Calculated properties

compound & system & theory & remark & result \\
\hline
N adsorbed on the Al-terminated (110) surface of θ-CuAl$_{2}$ (one atom per cell) & cut with its top layer 1.35 Å above the next (Al) layer, termination variant 1, 163 Å² surface cell & r2SCAN + Boltzmann transport & this method missed its lab check on pure metals & complement of the specularity parameter, 1 - p (0 for specular scattering) 0.657; dρ/d(1/t) per surface in the thick-film limit, averaged over transport directions 8.60 μΩ cm nm; (ρ$_{film}$ − ρ$_{0}$)·t/2 for a thick film with two identical surfaces, j ∥ [001] 7.73 μΩ cm nm; (ρ$_{film}$ − ρ$_{0}$)·t/2 for a thick film with two identical surfaces, j ∥ [1$\bar{1}$0] 9.48 μΩ cm nm; diffuse surface scattering cross section per defect 44.1 Å²; surface-defect resistivity increase times thickness, referred to the clean surface, per 1 nm⁻² of defects 5.77 μΩ cm nm \\
Cl* on hcp Ru(10$\bar{1}$0), one adsorbate per cell & as-cut d$_{12}$ = 0.78 Å, 92 Å² surface cell & PBEsol + Boltzmann transport & the same calculation in r2SCAN missed its lab check & complement of the specularity parameter, 1 - p (0 for specular scattering) 0.621; dρ/d(1/t) per surface in the thick-film limit, averaged over transport directions 4.21 μΩ cm nm; (ρ$_{film}$ − ρ$_{0}$)·t/2 for a thick film with two identical surfaces, j ∥ [1$\bar{2}$10] 5.25 μΩ cm nm; (ρ$_{film}$ − ρ$_{0}$)·t/2 for a thick film with two identical surfaces, j ∥ [0001] 3.18 μΩ cm nm; diffuse surface scattering cross section per defect 16.3 Å²; surface-defect resistivity increase times thickness, referred to the clean surface, per 1 nm⁻² of defects 1.11 μΩ cm nm \\
(010) face of MnP-type RhSi with an isolated Cl adatom in each surface cell & in-plane cell area 142 Å² & LAK + Boltzmann transport & the same calculation in r2SCAN missed its lab check on pure metals & complement of the specularity parameter, 1 - p (0 for specular scattering) 0.702; dρ/d(1/t) per surface in the thick-film limit, averaged over transport directions 142.34 μΩ cm nm; (ρ$_{film}$ − ρ$_{0}$)·t/2 for a thick film with two identical surfaces, j ∥ [100] 233.53 μΩ cm nm; (ρ$_{film}$ − ρ$_{0}$)·t/2 for a thick film with two identical surfaces, j ∥ [001] 51.01 μΩ cm nm; diffuse surface scattering cross section per defect 0.5 Å²; surface-defect resistivity increase times thickness, referred to the clean surface, per 1 nm⁻² of defects 1.10 μΩ cm nm \\
hcp Ru(10-10) under a thin melt-quenched Ta layer & layer of 26 atoms per nm², mean of 2 samples, cut with its top layer 0.78 Å above the next, 92 Å² surface cell & LAK + Boltzmann transport & the same calculation in r2SCAN missed its lab check; a learned potential made the layer; so thin a layer can crystallize, which makes the result depend on the cell; the samples are probably one ordered structure & complement of the specularity parameter, 1 - p (0 for specular scattering) 0.462; dρ/d(1/t) per surface in the thick-film limit, averaged over transport directions 3.12 μΩ cm nm; (ρ$_{film}$ − ρ$_{0}$)·t/2 for a thick film with two identical surfaces, j ∥ [1$\bar{2}$10] 3.63 μΩ cm nm; (ρ$_{film}$ − ρ$_{0}$)·t/2 for a thick film with two identical surfaces, j ∥ [0001] 2.61 μΩ cm nm \\
CsCl-structured IrAl(110) dosed with 7.9 C atoms per nm² at random positions and annealed & sample-averaged (N = 2), 101 Å² surface area per cell & r2SCAN + Boltzmann transport & this method missed its lab check on pure metals; a wider cell would probably scatter more & complement of the specularity parameter, 1 - p (0 for specular scattering) 0.475; dρ/d(1/t) per surface in the thick-film limit, averaged over transport directions 20.63 μΩ cm nm; (ρ$_{film}$ − ρ$_{0}$)·t/2 for a thick film with two identical surfaces, j ∥ [001] 14.08 μΩ cm nm; (ρ$_{film}$ − ρ$_{0}$)·t/2 for a thick film with two identical surfaces, j ∥ [1$\bar{1}$0] 26.96 μΩ cm nm \\
C54 TiSi2(001) with a flat, clean surface & 157 Å² surface cell, with a the shortest axis and c the longest & r2SCAN + Boltzmann transport & this method missed its lab check on pure metals; the bare face reconstructs in this cell & complement of the specularity parameter, 1 - p (0 for specular scattering) 0.263; dρ/d(1/t) per surface in the thick-film limit, averaged over transport directions 4.32 μΩ cm nm; (ρ$_{film}$ − ρ$_{0}$)·t/2 for a thick film with two identical surfaces, j ∥ [100] 2.44 μΩ cm nm; (ρ$_{film}$ − ρ$_{0}$)·t/2 for a thick film with two identical surfaces, j ∥ [010] 6.22 μΩ cm nm; 1 - p, unrelaxed (0 for a specular surface) 0.091; resistivity increase due to surface scattering times film thickness, per surface, for thick films with specularity set to zero 16.43 μΩ cm nm \\
(100) face of face-centered cubic aluminum with 0.5 monolayer of aluminum adsorbed at random lattice positions & sample-averaged (N = 2), 128 Å² surface area per cell & PBEsol + Boltzmann transport & the same calculation in r2SCAN missed its lab check & complement of the specularity parameter, 1 - p (0 for specular scattering) 0.620; dρ/d(1/t) per surface in the thick-film limit 6.56 μΩ cm nm \\
MnP-type NiSi(010) roughened by a half-monolayer strip of its own atoms between two straight steps & steps about 11.1 Å apart, 114 Å² surface cell & LAK + Boltzmann transport & the same calculation in r2SCAN missed its lab check on pure metals; the bare face reconstructs in this cell & complement of the specularity parameter, 1 - p (0 for specular scattering) 0.696; dρ/d(1/t) per surface in the thick-film limit, averaged over transport directions 15.15 μΩ cm nm; Δρ·d per surface (thick-film limit, current along [100], parallel to the steps) 8.37 μΩ cm nm; thick-film resistivity increase times thickness per surface for current along [001], perpendicular to the steps 22.01 μΩ cm nm \\
Mo-terminated A15 Mo3Al(110) with a flat, clean surface & cut with its top layer 0.87 Å above the next (Mo) layer, termination variant 1, primitive surface cell & LAK + Boltzmann transport & the same calculation in r2SCAN missed its lab check on pure metals & complement of the specularity parameter, 1 - p (0 for specular scattering) 0.225; dρ/d(1/t) per surface in the thick-film limit, averaged over transport directions 5.03 μΩ cm nm; (ρ$_{film}$ − ρ$_{0}$)·t/2 for a thick film with two identical surfaces, j ∥ [001] 4.30 μΩ cm nm; (ρ$_{film}$ − ρ$_{0}$)·t/2 for a thick film with two identical surfaces, j ∥ [1$\bar{1}$0] 5.77 μΩ cm nm; 1 - p, unrelaxed (0 for a specular surface) 0.216; resistivity increase due to surface scattering times film thickness, per surface, for thick films with specularity set to zero 22.39 μΩ cm nm \\
Pmmn Cu3Al(100) with 16.3 O atoms per nm², deposited at random and annealed & mean of 2 samples, 92 Å² surface cell, with the a axis shorter than b & r2SCAN + Boltzmann transport & this method missed its lab check on pure metals & complement of the specularity parameter, 1 - p (0 for specular scattering) 0.772; dρ/d(1/t) per surface in the thick-film limit, averaged over transport directions 12.91 μΩ cm nm; (ρ$_{film}$ − ρ$_{0}$)·t/2 for a thick film with two identical surfaces, j ∥ [001] 12.30 μΩ cm nm; (ρ$_{film}$ − ρ$_{0}$)·t/2 for a thick film with two identical surfaces, j ∥ [010] 13.53 μΩ cm nm \\
Pmmn Cu3Al(100) under a thin melt-quenched Al2O3 layer & layer of 49 atoms per nm², mean of 2 samples, 92 Å² surface cell, with the a axis shorter than b & PBEsol + Boltzmann transport & the same calculation in r2SCAN missed its lab check on pure metals; a learned potential made the layer & complement of the specularity parameter, 1 - p (0 for specular scattering) 0.679; dρ/d(1/t) per surface in the thick-film limit, averaged over transport directions 10.95 μΩ cm nm; (ρ$_{film}$ − ρ$_{0}$)·t/2 for a thick film with two identical surfaces, j ∥ [001] 9.96 μΩ cm nm; (ρ$_{film}$ − ρ$_{0}$)·t/2 for a thick film with two identical surfaces, j ∥ [010] 11.95 μΩ cm nm \\
fcc Rh(331) with a flat, clean surface & primitive surface cell & LAK + Boltzmann transport & the same calculation in r2SCAN missed its lab check & complement of the specularity parameter, 1 - p (0 for specular scattering) 0.899; dρ/d(1/t) per surface in the thick-film limit, averaged over transport directions 5.13 μΩ cm nm; (ρ$_{film}$ − ρ$_{0}$)·t/2 for a thick film with two identical surfaces, j ∥ [1$\bar{1}$0] 3.67 μΩ cm nm; (ρ$_{film}$ − ρ$_{0}$)·t/2 for a thick film with two identical surfaces, j ∥ [11$\bar{6}$] 6.58 μΩ cm nm; 1 - p, unrelaxed (0 for a specular surface) 0.859; resistivity increase due to surface scattering times film thickness, per surface, for thick films with specularity set to zero 5.70 μΩ cm nm \\